Computed values

r2SCAN predicts that SrBiO3 (space group C2/c) has a bulk modulus of 117 GPa.
r2SCAN predicts that rhombohedral Ag1 Cu1 Ni2 Sc4 (space group R-3m, #166) has a bulk modulus of 104 GPa.
r2SCAN gives ZrNbRh6 (space group P63/mmc) a bulk modulus of 252 GPa.
r2SCAN predicts that CsCl-type CaPd (space group Pm-3m) has a bulk modulus of 61 GPa.
r2SCAN predicts that tetragonal Ca1 Pd2 Zn9 (space group I4_1/amd, #141) has a bulk modulus of 95 GPa.
r2SCAN predicts that Sr4PdZn3 (space group Pmm2) has a bulk modulus of 28 GPa.
r2SCAN gives triclinic Ba1 N4 O4 Si4 Sr1 (space group P1, #1) a bulk modulus of 102 GPa.
r²SCAN+rVV10 predicts that C12H8MnN8 (space group P21) has a bulk modulus of 17 GPa.
r2SCAN predicts that cubic Rh3 Th1 (space group Pm-3m, #221) has a bulk modulus of 184 GPa.
r2SCAN gives tetragonal Au1 La2 Pt3 Si4 (space group P-4m2, #115) a bulk modulus of 147 GPa.
r2SCAN predicts that orthorhombic Au5 Sr3 (space group Cmcm, #63) has a bulk modulus of 40 GPa.
r2SCAN gives Mg2Hf2Ir3 (space group R-3m) a bulk modulus of 136 GPa.